Simulation summary

r²SCAN+rVV10 gives CaIn5S8 in F-43m an electrons per atom (filled shells, In 5s) of 1.0, a band centre from the Fermi level (filled shells, In 5s) of -7.49 eV, an electrons per atom (filled shells, In 5p) of 1.5, an electrons per atom (filled shells, S 3p) of 4.7 and a band centre from the Fermi level (filled shells, S 3p) of -4.25 eV.